Computed values

We ran PET-MAD-S 1.6 (machine-learned potential) on Ti_Hf (11-fold site) in Hf2Ge [P-62m, No. 189] (1 of 18 replaced) and found that its substitution energy is 0.3 eV.

We ran PET-OMat-S (machine-learned potential) on Mo_V in Ti4VGe3 [C2/c, No. 15] (1 of 4 replaced) and found that its substitution energy is 0.1 eV.

We ran HSE on Ge_Sn in Mo3SnS6Se2 [P3m1, No. 156] (1 of 4 replaced) (remark: doubtful: it includes the strain energy of another functional's geometry) and found that its substitution energy is -0.1 eV.

When Ir substituting for Co (11-fold site) in CaCo6As4 [P-6m2] (1 in 18) is calculated with mBEEF (remark: doubtful: it includes the strain energy of another functional's geometry), the substitution energy is -0.1 eV.

When Ta_Al (6-fold site) in Pt2Al3 [P-3m1, No. 164] (1 of 18 replaced) is calculated with GGA-PBEsol, the substitution energy is 2.3 eV.

We ran HSE on Sn_As in Ba2As [Pnma, No. 62] (1 of 8 replaced) and found that its substitution energy is 0.8 eV.

When Zn_In in Hf5NbIn2 [C2/m, No. 12] (1 of 8 replaced) is calculated with r2SCAN+rVV10+SOC (remark: doubtful: it includes the strain energy of another functional's geometry), the substitution energy is 0.5 eV.

When Au substituting for Zn (site 2 of 5) in Ca2NiZn7 [C222] (1 in 21) is calculated with r2SCAN+rVV10 (remark: doubtful), the substitution energy is -0.5 eV.

When Hf_W (site 3 of 3) in Ti5W3C4 [R3m, No. 160] (1 of 12 replaced) is calculated with SevenNet-l3i5 (machine-learned potential), the substitution energy is -1.2 eV.

When Sn substituting for Si in MgRuRhSi [F-43m] (1 in 8) is calculated with GGA-PBEsol, the substitution energy is 1.2 eV.

When Si_O in rhombohedral BaTiO3 [R3m, No. 160] (1 of 21 replaced) is calculated with HSE, the substitution energy is 9.9 eV.

We ran r²SCAN on Au_Zr (8-fold site) in D88 Zr5Si3 (1 of 20 replaced) and found that its substitution energy is 1.9 eV.

When Cu substituting for Pt (10-fold site) in Pt8Al2Si [P-1] (1 in 24) is calculated with GGA-PBEsol, the substitution energy is 0.2 eV.

When Cu_Ag in ScPt2Ag [I4/mmm, No. 139] (1 of 8 replaced) is calculated with SG4, the substitution energy is -0.2 eV.

When Sb_Te in Ba2AuTe2F2 [P-4m2, No. 115] (1 of 8 replaced) is calculated with optB88-vdW (remark: doubtful: it includes the strain energy of another functional's geometry), the substitution energy is 1.0 eV.

When Pt_Co in ScNbCo4 [F-43m, No. 216] (1 of 16 replaced) is calculated with r2SCAN+rVV10, the substitution energy is -1.0 eV.

We ran GGA-PBEsol on K_Sr in SrLaAuSTe2 [Cmcm, No. 63] (1 of 6 replaced) and found that its substitution energy is 2.1 eV.

When Bi substituting for As (site 2 of 6) in In3Ga5P2As6 [Cm] (1 in 18) is calculated with GGA-PBEsol, the substitution energy is 0.9 eV.

When In_Al in LaYAgAl [P4mm, No. 99] (1 of 8 replaced) is calculated with HSE (remark: doubtful: it includes the strain energy of another functional's geometry), the substitution energy is -0.2 eV.

When Hg_Zn in TaRh2Zn [I4/mmm, No. 139] (1 of 8 replaced) is calculated with HSE (remark: doubtful: it includes the strain energy of another functional's geometry), the substitution energy is 1.3 eV.

We ran PET-MAD-S 1.6 (machine-learned potential) on Mo_Hf in HfTi5C3 [C2/m, No. 12] (1 of 4 replaced) and found that its substitution energy is 0.3 eV.

We ran r2SCAN+rVV10 on Li substituting for Ga in InGaZnO4 [R3m] (1 in 7) and found that its substitution energy is 3.8 eV.

When Hg_Ga (site 2 of 3) in Ca2Ir3ZnGa4 [P-4m2, No. 115] (1 of 16 replaced) is calculated with PET-MAD-S 1.6 (machine-learned potential), the substitution energy is 1.8 eV.

We ran LDA on Y_La in Cs3LaI6 [P42/m, No. 84] (1 of 4 replaced) (remark: doubtful: it includes the strain energy of another functional's geometry) and found that its substitution energy is 0.2 eV.

When Sb_Te in CsRbTeSe [P3m1, No. 156] (1 of 9 replaced) is calculated with r²SCAN, the substitution energy is 1.6 eV.

When Ti substituting for Ta in HfTaC2 [R-3m] (1 in 7) is calculated with PET-OMAD-S (machine-learned potential), the substitution energy is -0.4 eV.

When Pd_Cu in chalcopyrite CuAlSe2 (1 of 16 replaced) is calculated with r2SCAN+rVV10 (remark: doubtful: it includes the strain energy of another functional's geometry), the substitution energy is 1.0 eV.

When N_C (site 2 of 7) in TiHf5NbC7 [Cm, No. 8] (1 of 21 replaced) is calculated with HSE, the substitution energy is -1.9 eV.

We ran SG4 on Zr_Nb (8-fold site) in Nb4Mo3Cr [P4/mmm, No. 123] (1 of 16 replaced) (remark: doubtful: it includes the strain energy of another functional's geometry) and found that its substitution energy is 0.5 eV.

When F_O (4-fold site) in CaCu2O3 [Pmmn, No. 59] (1 of 24 replaced) is calculated with SevenNet-0 (machine-learned potential), the substitution energy is -1.0 eV.

When Pt_Ni (site 1 of 2) in Zr2Ni2P3 [P-1, No. 2] (1 of 8 replaced) is calculated with HSE (remark: doubtful: it includes the strain energy of another functional's geometry), the substitution energy is 0.3 eV.

When N_C in Ti4Sn2CP [P-3m1, No. 164] (1 of 4 replaced) is calculated with GGA-PBEsol, the substitution energy is -1.7 eV.